AsB (F-43m), in hydrostatic tension by r2SCAN meta-GGA -> separation of the boron–arsenic neighbours most extended by the load under a mean linear strain of 10% 2.280 Å, separation of the boron–arsenic neighbours most extended by the load under a mean linear strain of 12% 2.321 Å, separation of the boron–arsenic neighbours most extended by the load under a mean linear strain of 14% 2.363 Å, separation of the boron–arsenic neighbours most extended by the load under a mean linear strain of 16% 2.404 Å, separation of the boron–arsenic neighbours most extended by the load under a mean linear strain of 18% 2.445 Å, separation of the boron–arsenic neighbours most extended by the load under a mean linear strain of 20% 2.487 Å